| formula | system | functional | remark | ΔE$_{B}$(O 1s, initial state) with respect to the pristine-film O average [eV] | defect-induced initial-state shift in the O 1s binding energy of the same atom [eV] |
|---|---|---|---|---|---|
| a-InGaZnO$_{4}$ (low density, 5.53 g/cc) | O atom (bonded to 1 In, 1 Ga and 1 Zn; 3.28 Å from the defect) at an O vacancy holding two H (charge +2; as one H on metal and a hydroxyl; the missing O was bonded to 3 In and 1 Ga; nearest metals Ga at 1.9 Å, In at 2.3 Å, In at 2.4 Å, In at 2.6 Å and In at 3.5 Å) | r2SCAN | not checked against measurements; a learned potential made the glass; includes a lasting rearrangement of the glass; without the cell's charged background, about 0.2 eV higher per unit of positive charge; with the core hole its sign may differ | -0.15 | 0.05 |